First-principles data

free-standing (110) slab of monoclinic (P21/c) ZrO2 with 6 cation layers, no adsorbates
functional: one-shot HSE06 on r2SCAN+rVV10 orbitals and geometries
remark: not checked against measurements
surface energy γ (mean of both faces): 1.4 J m⁻²
energy measured from that of the bulk P21/c monoclinic structure: 546.2 meV per cation

t-HfO2 (100) slab in vacuum (P42/nmc, 8 cation layers), hkl for a 3.6 × 3.6 × 5.2 Å cell, surface substitution of 1 × (2 N for 3 O) per 37 Å² cell per side
functional: LDA on r2SCAN+rVV10 geometries
remark: not checked against measurements; it may have no barrier to the lower form; only metastable
surface energy γ (mean of both faces, relative to the crystal and free NH3 and H2O at 0 K): 3.7 J m⁻²
energy above the monoclinic bulk (space group P21/c), with NH3 and H2O referenced to the free molecules at 0 K: 1170.6 meV per cation
abs. face-to-face vacuum-level offset: 0.00 eV

substrate-free Hf0.5Zr0.5O2 film with a thickness of 4 cation layers, cut parallel to the (001) plane of the polar Pca21 crystal, polarized along c, alternating planes of hafnium and zirconium, F⁻ attached to the positive face and fluorine substituted for oxygen on the negative face, 1 of each per 26 Å²
functional: HSE06 on r2SCAN+rVV10 geometries
remark: not checked against measurements
surface energy γ (mean of both faces, relative to the crystal and free HF and H2O at 0 K): 1.0 J m⁻²
energy above the monoclinic bulk (space group P21/c), with HF and H2O referenced to the free molecules at 0 K: 472.2 meV per cation
relative energy of the parent bulk polymorph, referenced to bulk monoclinic P21/c: 67.1 meV per cation
vacuum level step across the film (positive-polarization side minus negative-polarization side): -1.02 eV

Mo3Al (Pm-3n), (210) surface, outer planes as cut: AlMo4/Mo/Al/Mo at depths of 0.0/0.6/1.1/1.7 Å
functional: RPBE//rev-vdW-DF2
remark: not checked against measurements
surface energy γ (at mid-range chemical potentials): 2.9 J m⁻²

free-standing SnO2 in the rutile structure (P42/mnm, (001) slab, thickness = 7 cation layers), no adsorbates
functional: one-shot HSE06 on r2SCAN+rVV10 orbitals and geometries
remark: not checked against measurements
surface energy γ (mean of both faces): 2.1 J m⁻²
total energy referenced to the bulk rutile structure (space group P42/mnm): 836.5 meV per cation

platinum silicide(001) slab (Pnma, no. 62), outer planes as cut: Si/Pt/Pt/Si at depths of 0.0/0.7/1.3/2.0 Å, axes: 5.7 × 3.6 × 6.0 Å
functional: RPBE//rev-vdW-DF2
remark: not checked against measurements
surface energy γ: 1.3 J m⁻²

anatase TiO2 (101) (bulk I41/amd, free-standing slab, 4 cation layers), (2×1) surface cell, 2 × (O → NH) substitution per face per 39 Å²
functional: r2SCAN on r2SCAN+rVV10 geometries
remark: not checked against measurements
surface energy γ (mean of both faces, relative to the crystal and free NH3 and H2O at 0 K): 1.5 J m⁻²
ΔE per O → NH substitution vs. the bare slab (NH3 in, H2O out, negative if favorable): 0.947 eV

nickel monoaluminide(100) slab (Pm-3m, no. 221), outer planes as cut: Ni/Al/Ni/Al at depths of 0.0/1.4/2.9/4.3 Å
functional: rev-vdW-DF2
remark: not checked against measurements
surface energy γ (at mid-range chemical potentials): 2.8 J m⁻²
surface energy γ (Al-poor limit): 2.5 J m⁻²
surface energy γ (Al-rich limit): 3.0 J m⁻²

c-CeO2(100) (fluorite, Fm-3m, free-standing slab, 6 cation layers), 1 NH3 adsorbed on each surface per 29 Å² cell
functional: PBEsol on r2SCAN+rVV10 geometries
remark: not checked against measurements
surface energy γ (mean of both faces, relative to the crystal and free NH3 at 0 K): 1.2 J m⁻²
energy relative to the bulk cubic (fluorite, Fm-3m) phase and free NH3 at 0 K: 361.1 meV per cation
E_ads per NH3 on the clean slab (negative if exothermic): -0.846 eV

Cu (Fm-3m), (5 -1 1) surface, unreconstructed, vicinal to (100)
functional: r2SCAN+rVV10 on rescaled PBEsol geometries
remark: not checked against measurements
surface energy γ: 2.1 J m⁻²

free-standing (110) film of 16 cation layers cut from zinc blende (F-43m) AlN, orientation given in the axes of a 4.4 × 4.4 × 4.4 Å cell, both faces clean
functional: PBEsol on r2SCAN+rVV10 geometries
remark: not checked against measurements
surface energy γ (mean of both faces): 2.5 J m⁻²
total energy minus that of bulk wurtzite (B4, P63mc): 302.8 meV per cation
energy of the crystal that it was cut from relative to the bulk wurtzite (P63mc) phase: 44.7 meV per cation
abs. face-to-face vacuum-level offset: 0.00 eV

freestanding MgO thin film with (100) surfaces and 8 cation layers derived from the Fm-3m rocksalt structure, (2×2) surface cell of 35 Å², 5 H2O adsorbed per side
functional: PBEsol on r2SCAN+rVV10 geometries
remark: the same calculation in r2SCAN+rVV10 missed its lab check
surface energy γ (mean of both faces, relative to the crystal and free H2O at 0 K): -1.1 J m⁻²
E_ads per H2O on the clean slab (negative if exothermic): -0.911 eV